With PBEsol+DMFT, we obtain for Cr3Co (Pm-3n) a largest lasting moment of a d shell in the paramagnet of 0.389 μB and a largest instantaneous moment of a d shell of 2.023 μB.
With PBEsol+DMFT, we obtain for PtFe3 (R-3m, rhombohedral) a largest lasting moment of a d shell in the paramagnet of 2.350 μB and a largest instantaneous moment of a d shell of 2.653 μB.
Calculations on Ca substituting for Cr in L12 CrPt3 (Pm-3m) (1 in 8) with PBEsol+DMFT yield a largest lasting moment of a d shell in the paramagnet of 3.653 μB and a largest instantaneous moment of a d shell of 3.865 μB.
With PBEsol+DMFT, we obtain for the W_Nb defect in NiCo4Nb (F-43m, cubic) (substituted fraction x = 1/4) a largest lasting moment of a d shell in the paramagnet of 0.508 μB and a largest instantaneous moment of a d shell of 1.754 μB.
With PBEsol+DMFT, we obtain for Nb4TaSr2O9 (P4/mmm, tetragonal) a largest lasting moment of a d shell in the paramagnet of 0.102 μB and a largest instantaneous moment of a d shell of 1.549 μB.
Calculations on the Ni3Pt2Co2(100) surface (C2/m, monoclinic) (8.0 Å slab) with PBEsol+DMFT yield a largest lasting moment of a d shell in the paramagnet of 1.758 μB and a largest instantaneous moment of a d shell of 1.939 μB.
Calculations on Ti6C3S2 (C2/m, monoclinic) with PBEsol+DMFT yield a largest lasting moment of a d shell in the paramagnet of 0.103 μB, a largest instantaneous moment of a d shell of 1.565 μB and a mass enhancement of the quasiparticles of 1.172.
Calculations on the Cu_Cr defect in InCr2S4 (I4_1/amd, tetragonal) (substituted fraction x = 1/8) with PBEsol+DMFT yield a largest lasting moment of a d shell in the paramagnet of 3.421 μB and a largest instantaneous moment of a d shell of 3.605 μB.
With PBEsol+DMFT, we obtain for V substituting for Sr in SrAl4O7 (C2/c) (1 in 4) a largest lasting moment of a d shell in the paramagnet of 2.959 μB and a largest instantaneous moment of a d shell of 2.998 μB.
With PBEsol+DMFT, we obtain for Co3RhMn4 (I4/mmm, tetragonal) a largest lasting moment of a d shell in the paramagnet of 3.414 μB and a largest instantaneous moment of a d shell of 3.607 μB.
With PBEsol+DMFT, we obtain for the Ta_Hf defect (site 2 of 2) in VZrHf2N4 (R3m, rhombohedral) (substituted fraction x = 1/8) (remark: doubtful: the cells may differ in a second way, such as a distortion that only some of them made, so their differences needn't come from the stated change) a largest lasting moment of a d shell in the paramagnet of 0.664 μB and a largest instantaneous moment of a d shell of 1.851 μB.
With PBEsol+DMFT, we obtain for Ag2ZnCoTeO6 (C2) a largest lasting moment of a d shell in the paramagnet of 2.873 μB and a largest instantaneous moment of a d shell of 2.897 μB.
Calculations on calcium nickel nitride (P4_2/mmc, tetragonal) with PBEsol+DMFT yield a largest lasting moment of a d shell in the paramagnet of 0.188 μB and a largest instantaneous moment of a d shell of 1.031 μB.
Calculations on MnCuCs2I2Cl4 (Fmmm, orthorhombic) with PBEsol+DMFT (remark: doubtful: differences from other cells or methods may come from unequal k-meshes, smearings or other settings) yield a largest lasting moment of a d shell in the paramagnet of 4.738 μB and a largest instantaneous moment of a d shell of 4.768 μB.
With PBEsol+DMFT, we obtain for the ZnNi2SrF8(100) surface (Cmmm, orthorhombic) (10.2 Å slab) a largest lasting moment of a d shell in the paramagnet of 1.944 μB and a largest instantaneous moment of a d shell of 1.959 μB.
With PBEsol+DMFT, we obtain for the (10-10) surface of Ag2Cr2TiSe6 (P-31m) (16.3 Å film) a largest lasting moment of a d shell in the paramagnet of 3.309 μB and a largest instantaneous moment of a d shell of 3.537 μB.
With PBEsol+DMFT, we obtain for a sheet of HRhS2 (Pmn21) (1 layer) a largest lasting moment of a d shell in the paramagnet of 0.000 μB and a largest instantaneous moment of a d shell of 1.171 μB.
With PBEsol+DMFT, we obtain for a neutral Cu vacancy in LaCu2O4 (I41/a) (28-atom cell) a largest lasting moment of a d shell in the paramagnet of 0.567 μB and a largest instantaneous moment of a d shell of 0.869 μB.
With PBEsol+DMFT, we obtain for TaMo2TiS8 (P-6m2, hexagonal) a largest lasting moment of a d shell in the paramagnet of 0.014 μB and a largest instantaneous moment of a d shell of 1.741 μB.
With PBEsol+DMFT, we obtain for Pt4Rh5Fe (P4/mmm, tetragonal) (remark: not the ground state) a largest lasting moment of a d shell in the paramagnet of 2.169 μB and a largest instantaneous moment of a d shell of 2.610 μB.
Calculations on Ti substituting for Cu in chalcopyrite CuBSe2 (I-42d) (1 in 8) with PBEsol+DMFT yield a largest lasting moment of a d shell in the paramagnet of 2.520 μB and a largest instantaneous moment of a d shell of 2.704 μB.
Calculations on the Co_Cu defect (2-fold site) in copper antimony disulfide (P-1, triclinic) (substituted fraction x = 1/8) with PBEsol+DMFT yield a largest lasting moment of a d shell in the paramagnet of 0.139 μB and a largest instantaneous moment of a d shell of 1.281 μB.
With PBEsol+DMFT, we obtain for the Al_Ni defect in NiLaSb2 (P4/nmm, tetragonal) (25% Al doping) a largest lasting moment of a d shell in the paramagnet of 0.066 μB and a largest instantaneous moment of a d shell of 0.949 μB.
Calculations on the Li_Cu defect (site 1 of 3) in γ-copper molybdate (substituted fraction x = 1/6) with PBEsol+DMFT yield a largest lasting moment of a d shell in the paramagnet of 0.946 μB and a largest instantaneous moment of a d shell of 1.008 μB.
With PBEsol+DMFT, we obtain for FeAl3La4C4N4 (I-42m, tetragonal) a largest lasting moment of a d shell in the paramagnet of 1.223 μB, a largest instantaneous moment of a d shell of 2.014 μB and a mass enhancement of the quasiparticles of 1.974.
Calculations on the NiCo2Ta(100) surface (I-4m2, tetragonal) (3.6 Å slab) with PBEsol+DMFT yield a largest lasting moment of a d shell in the paramagnet of 0.398 μB, a largest instantaneous moment of a d shell of 1.519 μB and a mass enhancement of the quasiparticles of 1.594.
Calculations on the Zn_Al defect in AlCoY2 (P4/mmm, tetragonal) (substituted fraction x = 1/8) with PBEsol+DMFT yield a largest lasting moment of a d shell in the paramagnet of 0.742 μB and a largest instantaneous moment of a d shell of 1.583 μB.
With PBEsol+DMFT, we obtain for Al substituting for Co in CsCl-type CoSi (Pm-3m) (1 in 16) a largest lasting moment of a d shell in the paramagnet of 0.248 μB and a largest instantaneous moment of a d shell of 1.319 μB.
With PBEsol+DMFT, we obtain for L12 titanium trialuminide (Pm-3m, cubic) a largest lasting moment of a d shell in the paramagnet of 0.163 μB and a largest instantaneous moment of a d shell of 1.656 μB.
Calculations on the In2Pd4Ti3(10-10) surface (P-3m1, trigonal) (3.8 Å slab) with PBEsol+DMFT yield a largest lasting moment of a d shell in the paramagnet of 0.706 μB, a largest instantaneous moment of a d shell of 1.752 μB and a mass enhancement of the quasiparticles of 1.571.
Calculations on the neutral V_Fe defect (next to 4 Fe and 8 Ni) in Ni4PtFe3 (I4/mmm, tetragonal) (32-site supercell) with PBEsol+DMFT yield a largest lasting moment of a d shell in the paramagnet of 2.645 μB and a largest instantaneous moment of a d shell of 2.830 μB.
Calculations on the neutral Mo_i defect in Y2SiMoO8 (C2, monoclinic) (24-site supercell) with PBEsol+DMFT yield a largest lasting moment of a d shell in the paramagnet of 0.960 μB and a largest instantaneous moment of a d shell of 1.715 μB.